Within PBEsol, Zn substitution for Si at the (131) TB of C54 TiSi2 (Γ = 1/0.73 atoms/nm², orthorhombic axes labelled so that a < b < c) (remark: not checked against measurements) is found to have a segregation energy from a substitutional site in bulk TiSi2 (negative if bound) (most stable site) of -0.51 eV.